| formula | case | theory | remark | result |
|---|---|---|---|---|
| reaction SiH3CH3* → CH3* + SiH3* on Ni-terminated δ-Ni2Si(100) (axes b < a < c) precovered with 2.9 CH2CHCH2 per nm² | cell cross-section 1.05 nm^2 | rev-vdW-DF2 | this method missed its lab check on clean surfaces' barriers; the barrier may be too high, as the path starts above the reactants' lowest state; the layer rearranges into a higher form than its reference, and a lower one may exist; an earlier saddle may be higher | apparent activation barrier, referenced to the gas-phase reactant -0.02 eV |
| CH₃CH₂OH* → CH₂CH₂OH* + H* on acac-precovered Mo(110) (2.3 acac/nm²) | 1.75 nm² cell, acac: acetylacetonate | rev-vdW-DF2 | this method missed its lab check on clean surfaces' barriers; the layer has a lower arrangement that the search missed; any barrier to entering the layer is left out | apparent activation barrier, referenced to the gas-phase reactant -0.11 eV |
| TaCl₅* → TaCl₄* + Cl* on Si-terminated TaSi₂(101̄2) with 11.8 Si/nm² preadsorbed | cell cross-section 1.53 nm^2 | r2SCAN+rVV10//rev-vdW-DF2 | the same calculation in rev-vdW-DF2 missed its lab check on clean surfaces' barriers | apparent activation barrier, referenced to the gas-phase reactant -1.35 eV; difference in gas-referenced transition-state energy between the covered and clean surfaces (covered − clean) 0.23 eV |
| reaction Ru(CH2CHCHCH2)(PhEt)* → Ru(CH2CHCHCH2)* + PhEt* on Ru(0001) precovered with 7.5 NH per nm² | 1.59 nm² cell, PhEt: ethylbenzene | rev-vdW-DF2 | this method missed its lab check on clean surfaces' barriers; the layer has a lower arrangement that the search missed; the saddle has no imaginary mode on a rigid slab; the top lies below the separated reactants or products | apparent activation barrier, referenced to the gas-phase reactant -1.62 eV; difference in gas-referenced transition-state energy between the covered and clean surfaces (covered − clean) 1.65 eV |
| reaction Rh(EtCp)(cod)* → Rh(cyclo[CCH2CH2CHCHCH2CH2CH])(EtCp)* + H* on Rh(100) | cod: 1,5-cyclooctadiene | optB88-vdW//rev-vdW-DF2 | the same calculation in rev-vdW-DF2 missed its lab check; the path may rise further; only an estimate, as no saddle converged; further bonds break past the saddle | apparent activation barrier, referenced to the gas-phase reactant -1.87 eV |
| surface reaction Ti(CH₃)Cl₃(ad) → Ti(CH₂)Cl₃(ad) + H(ad) on the Si termination of C54-TiSi₂(111) in the presence of 10.3 preadsorbed Cl atoms per nm² | cell cross-section 1.36 nm^2 | optB88-vdW//rev-vdW-DF2 | the same calculation in rev-vdW-DF2 missed its lab check on clean surfaces' barriers; the layer has a lower arrangement that the search missed; the surface itself rearranges; counts from the reactant's rearranged layer; the top may be too high, as its layer is in a higher form than the reactant's; may include a further rebuilding of the surface | apparent activation barrier, referenced to the gas-phase reactant 1.26 eV |
| the reaction Ti(CH3)Cl3* → TiCl3* + CH3* on Al-terminated Al3Ti(110) precovered with 17.9 Ti per nm² | 1.4 nm² cell | optB88-vdW//rev-vdW-DF2 | the same calculation in rev-vdW-DF2 missed its lab check on clean surfaces' barriers; the saddle has no imaginary mode on a rigid slab; the surface itself rearranges | apparent activation barrier, referenced to the gas-phase reactant -6.08 eV |
| SiH₂Cl₂* → SiHCl₂* + H* step on Si-terminated t-WSi₂(112) at a CO precoverage of 9.6 nm⁻² | cell cross-section 1.24 nm^2 | r2SCAN+rVV10//rev-vdW-DF2 | the same calculation in rev-vdW-DF2 missed its lab check on clean surfaces' barriers; the layer has a lower arrangement that the search missed; the surface itself rearranges; counts from the reactant's rearranged layer; the top may be too high, as its layer is in a higher form than the reactant's; the search may have missed a lower arrangement of the layer; may include a further rebuilding of the surface; the layer is metastable; only an estimate, as no saddle converged | apparent activation barrier, referenced to the gas-phase reactant 1.38 eV |
| the reaction Ir(MeCp)(cod)* → Ir(cyclo[C(CH2)CHCHCHCH])(cod)* + H* on Ir(111) precovered with 5.6 NH per nm² | 1.61 nm² cell, cod: 1,5-cyclooctadiene | RPBE//rev-vdW-DF2 | the layer has a lower arrangement that the search missed; the barrier may be too high, as the path starts above the reactants' lowest state; the search may have missed a lower arrangement of the layer; any barrier to entering the layer is left out | apparent activation barrier, referenced to the gas-phase reactant 1.76 eV |
| the reaction TaCl5* → TaCl4* + Cl* on Al-terminated Al3Ta(110) precovered with 17.9 Ta per nm² | 1.4 nm² cell | RPBE//rev-vdW-DF2 | further bonds break past the saddle | apparent activation barrier, referenced to the gas-phase reactant -4.87 eV; difference in gas-referenced transition-state energy between the covered and clean surfaces (covered − clean) -4.25 eV |
| reaction Ru(chd)(CO)3* → Ru(CO)3* + chd* on Al-terminated RuAl(100) precovered with 14.9 Al per nm² | 1.61 nm² cell, chd: 1,3-cyclohexadiene | r2SCAN+rVV10//rev-vdW-DF2 | the same calculation in rev-vdW-DF2 missed its lab check on clean surfaces' barriers; the layer is metastable; DFT didn't follow the whole path | apparent activation barrier, referenced to the gas-phase reactant -1.00 eV |
| the reaction SiH2I2* → SiHI2* + H* on Si-terminated NiSi2(111) precovered with 7.8 CO per nm² | 1.15 nm² cell | rev-vdW-DF2 | this method missed its lab check on clean surfaces' barriers; the layer has a lower arrangement that the search missed; the surface itself rearranges; counts from the reactant's rearranged layer; the top may be too high, as its layer is in a higher form than the reactant's; the layer is metastable | apparent activation barrier, referenced to the gas-phase reactant 0.49 eV |
| reaction Ni(CH2CHCH2)(Cp)* → Ni(cyclo[CCHCHCHCH])(CH2CHCH2)* + H* on Ni/Si-terminated NiSi(111) precovered with 3.5 CH3 per nm² | cell cross-section 1.16 nm^2 | optB88-vdW//rev-vdW-DF2 | the same calculation in rev-vdW-DF2 missed its lab check on clean surfaces' barriers; the barrier may be far too high, as the path may not begin at the reactant's lowest pose; the layer rearranges into a higher form than its reference, and a lower one may exist | apparent activation barrier, referenced to the gas-phase reactant -0.06 eV |
| reaction Sc(MeCp)3* → Sc(cyclo[C(CH2)CHCHCHCH])(MeCp)2* + H* on Al/Sc-terminated Al3Sc(111) precovered with 6.9 H per nm² | cell cross-section 2.03 nm^2 | rev-vdW-DF2 | this method missed its lab check on clean surfaces' barriers; the barrier may be too high, as the path starts above the reactants' lowest state; the search may have missed a lower arrangement of the layer; any barrier to entering the layer is left out | apparent activation barrier, referenced to the gas-phase reactant 0.15 eV |
| reaction Si2Cl6* → SiCl2SiCl3* + Cl* on Si-terminated IrSi(011) (axes b < a < c) precovered with 7.6 Cl per nm² | cell cross-section 1.57 nm^2 | RPBE//rev-vdW-DF2 | the layer rearranges into a higher form than its reference, and a lower one may exist | apparent activation barrier, referenced to the gas-phase reactant 4.77 eV; difference in gas-referenced transition-state energy between the covered and clean surfaces (covered − clean) 3.26 eV |
| dissociation of adsorbed SiCl₄ into SiCl₃* and Cl* on the Ru/Si-terminated (110) surface of CsCl-type RuSi at an O precoverage of 12.3 nm⁻² | cell cross-section 0.97 nm^2 | optB88-vdW//rev-vdW-DF2 | the same calculation in rev-vdW-DF2 missed its lab check on clean surfaces' barriers; the layer has a lower arrangement that the search missed; the surface itself rearranges; counts from the reactant's rearranged layer; the search may have missed a lower arrangement of the layer; may include a further rebuilding of the surface; only an estimate, as no saddle converged; DFT didn't follow the whole path | apparent activation barrier, referenced to the gas-phase reactant 1.50 eV |
| dissociation of adsorbed MoF₅ into adsorbed MoF₄ and adsorbed F on the Si-terminated (110) surface of Mo₃Si precovered with 14.8 F per nm² | cell cross-section 1.35 nm^2 | r2SCAN+rVV10//rev-vdW-DF2 | the same calculation in rev-vdW-DF2 missed its lab check on clean surfaces' barriers; the layer has a lower arrangement that the search missed; the surface itself rearranges; the layer rearranges into a higher form than its reference, and a lower one may exist; may include a further rebuilding of the surface; only an estimate, as no saddle converged | apparent activation barrier, referenced to the gas-phase reactant 0.29 eV |
| the reaction SiCl4* → SiCl3* + Cl* on Si-terminated MnP-type RhSi(011) (axes b < a < c) precovered with 3.8 CH2CHCH2 per nm² | 1.58 nm² cell | optB88-vdW//rev-vdW-DF2 | the same calculation in rev-vdW-DF2 missed its lab check on clean surfaces' barriers; counts from the reactant's rearranged layer; the top may be too high, as its layer is in a higher form than the reactant's; the barrier may be too low, as DFT didn't follow the whole path | apparent activation barrier, referenced to the gas-phase reactant 1.44 eV |
| reaction Cu(hfac)2* → Cu(CF3C(O)CC(CF3)O)(hfac)* + H* on Al-terminated θ-CuAl2(001) precovered with 2.7 C2H5 per nm² | 1.83 nm² cell, hfac: hexafluoroacetylacetonate | rev-vdW-DF2 | this method missed its lab check on clean surfaces' barriers; the surface itself rearranges; a lower path, on which other bonds change too, may exist; further bonds break past the saddle | apparent activation barrier, referenced to the gas-phase reactant -2.92 eV |
| the reaction Si2Cl6* → SiCl2SiCl3* + Cl* on Si-terminated CoSi2(111) precovered with 3.4 (Cp) per nm² | 1.49 nm² cell | RPBE//rev-vdW-DF2 | the surface itself rearranges; the search may have missed a lower arrangement of the layer; the barrier may be too low, as DFT didn't follow the whole path | apparent activation barrier, referenced to the gas-phase reactant 2.14 eV |
| Al(CH₃)₂Cl* → Al(CH₃)Cl* + CH₃* on the (110) face of NiAl, Al/Ni-terminated, with 7.5 Cl nm⁻² preadsorbed | cell cross-section 0.94 nm^2 | r2SCAN+rVV10//rev-vdW-DF2 | the same calculation in rev-vdW-DF2 missed its lab check on clean surfaces' barriers; only an estimate, as no saddle converged | apparent activation barrier, referenced to the gas-phase reactant 0.32 eV; difference in gas-referenced transition-state energy between the covered and clean surfaces (covered − clean) 1.35 eV |
| the reaction SiH3N(CH3)2* → SiH2N(CH3)2* + H* on Co/Si-terminated CoSi(100) precovered with 3.2 Me-amd per nm² | 1.56 nm² cell, Me-amd: N,N'-dimethylacetamidinate | r2SCAN+rVV10//rev-vdW-DF2 | the same calculation in rev-vdW-DF2 missed its lab check on clean surfaces' barriers; the layer has a lower arrangement that the search missed; any barrier to entering the layer is left out; the slab's lower magnetic state isn't used | apparent activation barrier, referenced to the gas-phase reactant -0.55 eV |
| the reaction SiH3N(C(CH3)(NCH3))(CH3)* → Me-amd* + SiH3* on Co(0001) | Me-amd: N,N'-dimethylacetamidinate | optB88-vdW//rev-vdW-DF2 | the same calculation in rev-vdW-DF2 missed its lab check; it probably has a faster way to split; only an estimate, as no saddle converged; a reactant or product has no intact minimum | apparent activation barrier, referenced to the gas-phase reactant -0.42 eV |
| SiHCl₃* → SiHCl₂* + Cl* on F-precovered, Si-terminated NbSi₂(101̄2) (16.3 F/nm²) | cell cross-section 1.53 nm^2 | r2SCAN+rVV10//rev-vdW-DF2 | the same calculation in rev-vdW-DF2 missed its lab check on clean surfaces' barriers; the layer has a lower arrangement that the search missed; the barrier may be too high, as the path starts above the reactants' lowest state; the surface itself rearranges; the layer rearranges into a higher form than its reference, and a lower one may exist; may include a further rebuilding of the surface | apparent activation barrier, referenced to the gas-phase reactant 4.11 eV |